Simulation summary

## trigonal MgBe2P2(11-20) surface (#164), 10.9 Å thin film
GGA-PBEsol results
valence band maximum below the vacuum level: 4.74 eV

## Y3IrCuNiAl3 (P-6)
PBEsol+DMFT results
largest screened d-shell local moment in the paramagnetic phase: 0.041 Bohr magnetons
largest equal-time local magnetic moment of any d shell: 1.008 Bohr magnetons
quasiparticle mass enhancement 1/Z: 1.022

## hexagonal CaAuAl(10-10) surface (#189), 18.5 Å thin film
DFT-LDA results
remark: doubtful: it includes the strain energy of another functional's geometry
surface formation energy: 1.07 J/m^2

## tetragonal LaSi2TaO8 (#82), neutral Si self-interstitial (Si_i), pure-element reservoirs, 24-atom supercell
HSE results
remark: doubtful: it includes the strain energy of another functional's geometry
defect formation energy: 3.64 eV

## B1 CrN, substitutional Si on the Cr site (Si_Cr), on 1 of 16 sublattice sites
PBEsol+DMFT results
remark: not the ground state
largest screened d-shell local moment in the paramagnetic phase: 2.639 Bohr magnetons
largest equal-time local magnetic moment of any d shell: 2.908 Bohr magnetons

## scheelite-type RbO4I(0 0 1) surface, 12.9 Å thin film
HSE results
remark: doubtful: two programs disagree under PBEsol
calculated band-gap energy: 4.79 eV

## ScZrRuCo (F-43m), Pd substituting for Co, 1 in 8
HSE results
remark: doubtful: it includes the strain energy of another functional's geometry
substitution energy: -6.03 eV

## ilmenite-type LiNbO3, substitutional In on the Nb site (In_Nb), on 1 of 8 sublattice sites
GGA-PBEsol results
substitution energy: 9.16 eV